Al1 Ga2 P2 Sb1, (11-20) slab, with a thickness of about 8 Å, orientation given in the ordered crystal's own axes
functional: DFT-PBE
ionisation energy: 4.86 eV